DFT results

According to r²SCAN+rVV10, C₁₇H₁₆ClN₂O₂P [P-1, triclinic] has an enthalpy of formation of -0.19 eV per atom.

According to r²SCAN+rVV10, C₁₆H₁₂MnN₈ [C2/c, monoclinic] has a Vzz at the Mn nucleus of 1.21 ×10²¹ V/m², an EFG asymmetry parameter η at the Mn site of 0.43, a modulus of the manganese nuclear quadrupole coupling e²Qq/h of 9.65 MHz and a highest nuclear quadrupole resonance frequency of manganese of 2.80 MHz.